Computed values

We ran r²SCAN on CaZr2ON2 in P4/nmm, No. 129 and found that its enthalpy of formation is -2.31 eV atom⁻¹.
We ran r²SCAN on Ru3Ge in P4/mmm and found that its enthalpy of formation is 0.04 eV atom⁻¹.